We ran ωB97X-D3(BJ) on the gas-phase abstraction TiCpCl3 + SiCl3 → TiCpCl2 + SiCl4 and found that its charge on Ti in the first product from Hirshfeld population analysis is 0.36 e, its distance between the newly bonded Si and Cl atoms in the second product is 2.02 Å, its Si–Cl Mayer bond order in the second product (new bond) is 1.25 and its q(Si) (Hirshfeld, second product) is 0.34 e.